Simulation summary

We ran HSE06+D3 on a two-dimensional structure of TlCl2Br (Cm) (layer count 2) and found that its calculated bandgap energy is 3.0 eV.